Calculated properties

At the hybrid DFT (HSE06) level, a Zr atom occupying an Y lattice site in YZn$_{3}$N$_{3}$ (yttrium zinc nitride) (P6$_{3}$/mmc) shows a (+1/0) level relative to the valence band maximum of 1.84 eV and a donor ionization energy (+1/0) of 0.00 eV. According to DFT (r2SCAN), a pair made of a Hf atom occupying an In lattice site and an O vacancy in bixbyite In$_{2}$O$_{3}$ has a (+3/+2) level relative to the valence band maximum of 1.48 eV and a (+2/+1) level relative to the valence band maximum of 1.60 eV. At the hybrid DFT (HSE06) level, Ge diffusing interstitially in hexagonal BN (net charge 0, unpaired electrons: 2) shows a migration energy barrier E$_{m}$ parallel to the (0 0 1) plane of 0.03 eV. At the DD-RSH-CAM level, a W atom occupying an As lattice site in orthorhombic As$_{2}$O$_{5}$ (site 4a at 0.12 0.65 0.9) (remark: further charges may be stable) shows a (+1/0) level relative to the valence band maximum of 4.09 eV and a donor ionization energy (+1/0) of 1.82 eV. According to r²SCAN with HSE06 band edges, a Si atom occupying a B lattice site in Sr$_{3}$B$_{2}$S$_{6}$ (C2/c) has a (+1/0) level relative to the valence band maximum of 1.78 eV, a donor ionization energy (+1/0) of 1.52 eV, an acceptor ionization energy (0/−1) of 2.24 eV and a (0/−1) level's depth below the conduction band minimum of 1.06 eV. According to r²SCAN with HSE06 band edges, interstitial Sr in Sr$_{2}$PO$_{3}$N (Pnma) (in the growth that favours it most) (remark: further charges may be stable) has a formation energy ΔE$_{f}$ with the Fermi level at the center of the bandgap of 5.57 eV. At the r²SCAN with HSE06 band edges level, Cl on O's site in KS2O3 (Cc) (site 4a at 0.12 0.06 0.44) shows a N$_{unpaired}$ (q = +1) of 0.00, a N$_{unpaired}$ (q = 0) of 1 and a N$_{unpaired}$ (q = -1) of 0.00. At the DFT (r2SCAN) level, a (011) slab of β-ZnC$_{2}$O$_{4}$ (top layer O, then O and C) shows a shift of the outer O atoms toward the vacuum, relative to the slab midplane of -0.01 Å. At the r²SCAN+U level, a substitutionally disordered alloy of LuNi$_{x}$Fe$_{1-x}$O$_{3}$ (x = 0.25) (Pnma) shows a volume per atom of 11 Å³ per atom. At the r²SCAN+rVV10 level, a (111) slab of B1 PbTe (top layer a half layer of Te, then Pb) shows a shift of the outer Te atoms toward the vacuum, relative to the slab midplane of 0.03 Å. At the r²SCAN with HSE06 band edges level, a Zr atom occupying an Y lattice site in Y$_{3}$CuO$_{6}$ (yttrium copper oxide) (P$\bar{1}$) (site 1a at 0 0 0, in equilibrium with the phases into which the crystal would decompose) (remark: further charges may be stable) shows a formation energy at the VBM for charge state +1 of -1.06 eV. At the hybrid DFT (HSE06) level, a (010) slab of Cd$_{3}$TeS$_{2}$ (Fdd2) (top layer S, then Cd$_{2}$Te, from the bulk band edges) shows an IP of 6.2 eV.